At the r2SCAN level, monoclinic Cu2F5 (space group C2/c) shows a gap slope with pressure of -35.7 meV/GPa, a theoretical gap slope with log volume of 2.42 eV, a theoretical least direct gap slope with log volume of 2.29 eV, a log moment slope with log volume of -0.09 and a hydrostatic bulk modulus of 67.8 GPa. At the r2SCAN+rVV10 level, monoclinic AuAsSe (space group P21/c) shows a gap slope with pressure of -46.2 meV/GPa, a theoretical gap slope with log volume of 1.44 eV, a theoretical least direct gap slope with log volume of 1.06 eV and a hydrostatic bulk modulus of 31.2 GPa. According to r2SCAN+rVV10, tetragonal SrSiAs2 (space group I-42d) has a gap slope with pressure of -45.0 meV/GPa, a theoretical gap slope with log volume of 2.09 eV, a theoretical least direct gap slope with log volume of 6.02 eV and a hydrostatic bulk modulus of 46.6 GPa. According to r2SCAN+rVV10, trigonal CsRbCd2Sb2 (space group P-3m1) has a gap slope with pressure of 120 meV/GPa, a theoretical gap slope with log volume of -2.57 eV, a theoretical least direct gap slope with log volume of -2.57 eV and a hydrostatic bulk modulus of 21.5 GPa. According to r2SCAN+U, orthorhombic Mg3VO4 (space group Cmmm) has a gap slope with pressure of 37.9 meV/GPa, a theoretical gap slope with log volume of -6.50 eV, a theoretical least direct gap slope with log volume of -6.64 eV, a log moment slope with log volume of 0.17 and a hydrostatic bulk modulus of 171 GPa. At the r2SCAN level, orthorhombic LiVO2(TeO3) (space group P212121) shows a gap slope with pressure of -105 meV/GPa, a theoretical gap slope with log volume of 4.08 eV, a theoretical least direct gap slope with log volume of 3.36 eV and a hydrostatic bulk modulus of 38.8 GPa. At the r2SCAN+rVV10 level, orthorhombic CaIn4Se7 (space group Pmn21) shows a gap slope with pressure of -38.1 meV/GPa, a theoretical gap slope with log volume of 0.71 eV, a theoretical least direct gap slope with log volume of 0.73 eV and a hydrostatic bulk modulus of 18.7 GPa. According to r2SCAN+U, gillespite II (BaFeSi4O10) has a gap slope with pressure of -15.3 meV/GPa, a theoretical gap slope with log volume of 0.84 eV, a theoretical least direct gap slope with log volume of 3.26 eV, a log moment slope with log volume of 0.07 and a hydrostatic bulk modulus of 55.2 GPa. Experimentally, BaFeSi4O10 (gillespite I (tetragonal), P4/ncc) has a bulk modulus of 62 GPa (single crystal, isothermal, static compression). According to r2SCAN+rVV10, monoclinic AgMgGaTe3 (space group Cm) has a gap slope with pressure of 53.1 meV/GPa, a theoretical gap slope with log volume of -2.35 eV, a theoretical least direct gap slope with log volume of -2.42 eV and a hydrostatic bulk modulus of 44.3 GPa. At the r2SCAN+rVV10 level, orthorhombic NH4CdCl3 (space group Pnma) shows a gap slope with pressure of 48.5 meV/GPa, a theoretical gap slope with log volume of -1.23 eV, a theoretical least direct gap slope with log volume of -1.61 eV and a hydrostatic bulk modulus of 25.4 GPa. At the r2SCAN level, monoclinic LiBaBS3 (space group P21/c) shows a gap slope with pressure of -51.4 meV/GPa, a theoretical gap slope with log volume of 1.90 eV, a theoretical least direct gap slope with log volume of 1.90 eV and a hydrostatic bulk modulus of 36.9 GPa. At the r2SCAN+rVV10 level, monoclinic Cu2MgSiTe3S (space group Cm) shows a gap slope with pressure of 30.4 meV/GPa, a theoretical gap slope with log volume of -1.83 eV and a hydrostatic bulk modulus of 60.1 GPa. At the r2SCAN+rVV10 level, orthorhombic InBr2 (indium(II) bromide) (space group Pnna) shows a gap slope with pressure of -343 meV/GPa, a theoretical gap slope with log volume of 5.26 eV, a theoretical least direct gap slope with log volume of 5.26 eV and a hydrostatic bulk modulus of 15.4 GPa. According to r2SCAN+rVV10, CrSbS3 (space group Pnma) has a gap slope with pressure of -34.1 meV/GPa, a theoretical gap slope with log volume of 1.60 eV, a theoretical least direct gap slope with log volume of 1.15 eV, a log moment slope with log volume of 0.20 and a hydrostatic bulk modulus of 46.9 GPa. At the r2SCAN level, trigonal CaMgZnF6 (space group P-31c) shows a gap slope with pressure of 35.3 meV/GPa, a theoretical gap slope with log volume of -2.86 eV, a theoretical least direct gap slope with log volume of -2.86 eV and a hydrostatic bulk modulus of 81.2 GPa. At the r2SCAN+U level, monoclinic Ag2NiMnO4 (space group P2/m) shows a gap slope with pressure of 0.3 meV/GPa, a theoretical gap slope with log volume of -0.05 eV, a theoretical least direct gap slope with log volume of -0.07 eV, a log moment slope with log volume of 0.52 and a hydrostatic bulk modulus of 147 GPa. At the r2SCAN level, monoclinic Rb2Ca2Si3O9 (space group Pc) shows a gap slope with pressure of 69.5 meV/GPa, a theoretical gap slope with log volume of -4.43 eV, a theoretical least direct gap slope with log volume of -4.38 eV and a hydrostatic bulk modulus of 63.6 GPa. At the r2SCAN+U level, orthorhombic Ba2FeWO6 (space group Immm) shows a gap slope with pressure of -38.0 meV/GPa, a theoretical gap slope with log volume of 5.26 eV, a theoretical least direct gap slope with log volume of 5.26 eV, a log moment slope with log volume of -0.02 and a hydrostatic bulk modulus of 138 GPa. At the r2SCAN level, arcanite (dipotassium sulfate) shows a gap slope with pressure of 174 meV/GPa, a theoretical gap slope with log volume of -6.00 eV, a theoretical least direct gap slope with log volume of -6.00 eV and a hydrostatic bulk modulus of 34.5 GPa. According to r2SCAN+rVV10, tetragonal Rb5Te3 (space group I4/m) has a gap slope with pressure of -66.9 meV/GPa, a theoretical gap slope with log volume of 1.08 eV, a theoretical least direct gap slope with log volume of 0.80 eV and a hydrostatic bulk modulus of 16.2 GPa. According to r2SCAN+U, monoclinic BaMnFeF7 (space group P21/c) has a gap slope with pressure of -31.3 meV/GPa, a theoretical gap slope with log volume of 1.77 eV, a theoretical least direct gap slope with log volume of 1.71 eV, a log moment slope with log volume of 0.04 and a hydrostatic bulk modulus of 56.5 GPa. At the r2SCAN+rVV10 level, hexagonal Mo2Te3Se (space group P-6m2) shows a gap slope with pressure of 34.6 meV/GPa, a theoretical gap slope with log volume of -1.21 eV, a theoretical least direct gap slope with log volume of -1.21 eV and a hydrostatic bulk modulus of 34.9 GPa. According to r2SCAN+rVV10, triclinic LiC5H3O2N4·2H2O (space group P1) has a gap slope with pressure of -100 meV/GPa, a theoretical gap slope with log volume of 1.94 eV and a hydrostatic bulk modulus of 19.4 GPa. At the r2SCAN level, tetragonal SrAg2F8 (space group I422) shows a gap slope with pressure of -35.7 meV/GPa, a theoretical gap slope with log volume of 1.14 eV, a theoretical least direct gap slope with log volume of 0.75 eV and a hydrostatic bulk modulus of 31.9 GPa. At the r2SCAN+U level, monoclinic AgVO(AsO4) (space group C2/c) shows a gap slope with pressure of -25.9 meV/GPa, a theoretical gap slope with log volume of 2.95 eV, a theoretical least direct gap slope with log volume of 2.89 eV, a log moment slope with log volume of 0.12 and a hydrostatic bulk modulus of 114 GPa. According to r2SCAN+rVV10, triclinic C22H28Cd3N2O14P2 (space group P-1) has a gap slope with pressure of -27.7 meV/GPa, a theoretical gap slope with log volume of 0.72 eV, a theoretical least direct gap slope with log volume of 0.31 eV and a hydrostatic bulk modulus of 25.9 GPa. At the r2SCAN level, monoclinic Ag2PbO2 (silver plumbite) (space group C2/c) shows a gap slope with pressure of -75.9 meV/GPa, a theoretical gap slope with log volume of 3.14 eV, a theoretical least direct gap slope with log volume of 3.39 eV and a hydrostatic bulk modulus of 41.4 GPa. At the r2SCAN level, cubic Ba2CuTaO6 (space group Fm-3m) shows a gap slope with pressure of 22.6 meV/GPa, a theoretical gap slope with log volume of -3.44 eV, a log moment slope with log volume of -0.34 and a hydrostatic bulk modulus of 152 GPa. At the r2SCAN+U level, Be3Mn4Si3O12Te (space group P-43n) shows a gap slope with pressure of 28.3 meV/GPa, a theoretical gap slope with log volume of -3.41 eV, a theoretical least direct gap slope with log volume of -3.51 eV, a log moment slope with log volume of 0.07 and a hydrostatic bulk modulus of 121 GPa. According to r2SCAN, Ca7TiN6 (space group Ibam) has a gap slope with pressure of 24.9 meV/GPa, a theoretical gap slope with log volume of -2.25 eV and a hydrostatic bulk modulus of 90.3 GPa. At the r2SCAN+rVV10 level, triclinic C6H6ClO2PSn (space group P-1) shows a gap slope with pressure of -109 meV/GPa, a theoretical gap slope with log volume of 1.51 eV, a theoretical least direct gap slope with log volume of 1.79 eV and a hydrostatic bulk modulus of 13.9 GPa. At the r2SCAN+rVV10 level, tetragonal CsAl(NH2)4 (space group P4/n) shows a gap slope with pressure of 244 meV/GPa, a theoretical gap slope with log volume of -4.75 eV, a theoretical least direct gap slope with log volume of -4.95 eV and a hydrostatic bulk modulus of 19.5 GPa.